Sr2Cu(AsO4)2 [C2/m], (310) surface, ending in 3 O over O, from the bulk band edges by HSE06 -> IP 8.16 eV
Cr7(PO4)6 [P-1], (0 1 0) surface plane, O (out of CrO3) termination above CrO2 (out of CrO3) and P, from the bulk band edges by r2SCAN+U -> IP 4.72 eV
ScPS4 [P-1], (0 0 1) surface plane, S termination above S and S, from the bulk band edges by HSE06 -> IP 7.00 eV
Ba3GeO [Pnma], (010) surface, ending in half a plane of Ba over BaGe, from the bulk band edges by HSE06 -> IP 2.16 eV
Cs2Bi2MnS5 [Pnma], (1 0 0) surface plane, Cs termination above Cs and S, from the bulk band edges by HSE06 -> IP 2.88 eV
K2Pb(OH)6 [R-3], (0001) surface plane, 3 H termination above 3 O, from the bulk band edges by HSE06 -> IP 6.33 eV
Y6FeSi2S14 [P3], (10-10) surface, ending in S over S and Y, from the bulk band edges by HSE06 -> IP 6.28 eV
Sr2NdBiO6 [P2_1/c], (0 1 0) surface plane, O termination above O and SrO, from the bulk band edges by HSE06 (remark: 4f levels left out) -> IP 6.98 eV
MgNb2O4 [Pbcm], (1 1 0) surface plane, Nb2O termination above 3 O, from the bulk band edges by r2SCAN -> IP 3.99 eV
Cs2ReO3Cl3 [Pnma], (1 0 0) surface plane, Cs termination above O, from the bulk band edges by HSE06 -> IP 6.87 eV
YWN3 [P2_1/m], (1 0 0) surface plane, N termination above Y, from the bulk band edges by r2SCAN -> IP 5.10 eV
Cd4Te2SeS [I-42m], (1 0 2) surface plane, Cd4Te2SeS termination above Cd4Te2SeS, from the bulk band edges by r2SCAN+rVV10 -> IP 5.69 eV
monoclinic beta-MoO3, (1 1 0) surface plane, 2 O termination above Mo2O3, from the bulk band edges by r2SCAN -> IP 8.03 eV; vs experiment: MoO3 (Pnma): ionisation energy 9.5 eV
YZnPO [R-3m], (10-11) surface plane, Zn termination above P and O, from the bulk band edges by r2SCAN -> IP 3.88 eV
Ni3Se4O10Cl2 [C2/m], (1 1 -1) surface plane, Cl termination above Ni, from the bulk band edges by r2SCAN+U -> IP 6.87 eV
CaHI [P4/nmm], (0 0 1) surface plane, I termination above Ca, from the bulk band edges by HSE06 -> IP 6.78 eV
CaMgSi2O6 [C2/c], (010) surface, ending in Mg over 2 O, from the bulk band edges by HSE06 -> IP 8.66 eV
SrSn(PO4)2 [C2/c], (2 0 -1) surface plane, half a layer of Sr termination above O, from the bulk band edges by r2SCAN -> IP 7.29 eV
danburite (CaSi2B2O8), (1 0 0) surface plane, O termination above 2 B, 2 O and 2 O, from the bulk band edges by r2SCAN -> IP 7.29 eV
Sr5In2P6 [Pbam], (1 0 0) surface plane, Sr termination above P and P, from the bulk band edges by r2SCAN+rVV10 -> IP 3.72 eV
Ba2NdBiO6 [C2/m], (11-1) surface, ending in Ba2O over O, from the bulk band edges by HSE06 (remark: 4f levels left out) -> IP 5.02 eV
Rb3MnH5 [I4/mcm], (1 0 1) surface plane, half a layer of H termination above H and Rb, from the bulk band edges by HSE06 -> IP 4.87 eV
Sr3Ga3SbSi2O14 [P321], (10-10) surface plane, O termination above Sr, from the bulk band edges by HSE06 -> IP 8.30 eV
BaCu2SnS4 [P3121], (10-11) surface, ending in half a plane of Ba over S, from the bulk band edges by r2SCAN -> IP 3.81 eV
PbTe2 [Pa-3], (1 0 0) surface plane, Te termination above Pb, from the bulk band edges by HSE06 -> IP 4.29 eV
ZnWO4 [C2/c], (0 1 0) surface plane, 2 O termination above Zn, from the bulk band edges by HSE06 -> IP 8.73 eV
La6Ti3S14 [P3], (01-11) surface plane, half a layer of LaS termination above La, from the bulk band edges by r2SCAN -> IP 3.75 eV
Ca2CuZn2P3 [P6_3/mmc], (0001) surface plane, Zn termination above P, from the bulk band edges by HSE06 -> IP 4.00 eV
SrC2-II, (1 1 -1) surface plane, Sr termination above C, from the bulk band edges by HSE06 -> IP 4.47 eV
Mg2VO4 [I4_1/amd], (0 0 1) surface plane, half a layer of Mg2O4 termination above V and Mg2O4, from the bulk band edges by r2SCAN+U -> IP 4.80 eV
Cd3Zn2TeSe4 [Imm2], (1 0 0) surface plane, Cd3Zn2TeSe4 termination above Cd3Zn2TeSe4, from the bulk band edges by r2SCAN+rVV10 -> IP 5.42 eV
BaSrHf2O6 [I-42m], (0 0 1) surface plane, BaSrO2 termination above Hf2O4, from the bulk band edges by HSE06 -> IP 4.82 eV